When Ti₂GeSe (0 0 1) [Pmma, orthorhombic] is calculated with r²SCAN (remark: on the Ge side of (001), with the saddle 0.05 eV below the gas), the dissociative adsorption barrier of gas-phase H₂ (r2SCAN) is 0 eV.
When Sc2HfZrCN3 [R3m] is calculated with r²SCAN, the mean atomic volume is 11.8 A^3/atom.
We ran r2SCANh on KCu15Zn8Sn8S32 [P-4] and found that its enthalpy of formation is -0.61 eV per atom.
We ran r2SCAN+rVV10 on Ga11AlO18 [P3] and found that its modulus of rigidity (G) is 109 GPa and its Young's modulus of elasticity is 285 GPa.